Compound; System; Method; Remark; Adsorption energy of the intact molecule, negative when bound [eV]
amorphous SiO2 surface with an OH density of 4.1 nm⁻²; "ZrCl4 adsorbed on a full inhibitor layer of (dimethylamino)trimethylsilane (bound by SiMe3(NMe2) + H* → SiC3H9* + C2H7N; 2.8 per nm²), less one molecule per cell,, 1.45 nm² supercell"; optB88-vdW//r2SCAN+rVV10; "not checked against measurements; one patch of a glass that a learned potential made; the slab has a lower form"; -0.99
W(110) (clean surface); "(cyclopentadienyl)tris(dimethylamido)hafnium adsorbed on a full inhibitor layer of diethyl sulfide (bound by Et2S → C2H5S* + C2H5*; 2.7 per nm²), 1.48 nm² supercell"; rev-vdW-DF2//r2SCAN+rVV10; not checked against measurements; -0.64
Ru(0001) (clean surface); "(cyclopentadienyl)tris(dimethylamido)hafnium adsorbed on a full inhibitor layer of N,N-dimethylaniline (bound by PhNMe2 → C8H10N* + ½ H2; 1.9 per nm²), less one molecule per cell,, 1.57 nm² supercell"; optB88-vdW//r2SCAN+rVV10; not checked against measurements; -1.43
NH2/NH-terminated amorphous Si3N4 (4.3 NH2/nm², 4.3 NH/nm²); "(ethylcyclopentadienyl)(pyrrolyl)ruthenium adsorbed on a full inhibitor layer of acetic acid (bound by AcOH + NH2* → C2H3O2* + NH3; 4.3 per nm²), 1.16 nm² supercell"; rev-vdW-DF2//r2SCAN+rVV10; "not checked against measurements; one patch of a glass that a learned potential made; the slab has a lower form"; -0.75